{"compound": "Bi3SbTe6", "space_group": "R-3m", "system": "Al interstitial defect (Al_{i}), alloy with ordered site occupancies", "method": "hybrid DFT (HSE06)", "remark": "this charge state isn't settled", "nearest-neighbour distance dNN of Al (neighbour: Te), charge +3 [Å]": 2.57, "nearest-neighbour distance dNN of Al (neighbour: Te), charge +1 [Å]": 2.65}
{"compound": "tellurobismuthite (dibismuth tritelluride)", "system": "Al interstitial defect (Al_{i})", "method": "r²SCAN+rVV10", "nearest-neighbour distance dNN of Al (neighbour: Te), charge +3 [Å]": 2.58, "nearest-neighbour distance dNN of Al (neighbour: Te), charge +1 [Å]": 2.66}
{"compound": "rhombohedral germanium(II) telluride", "system": "Al interstitial defect (Al_{i})", "method": "hybrid DFT (HSE06)", "remark": "this charge state isn't settled", "nearest-neighbour distance dNN of Al (neighbour: Te), charge +3 [Å]": 2.65, "nearest-neighbour distance dNN of Al (neighbour: Ge), charge +1 [Å]": 2.46}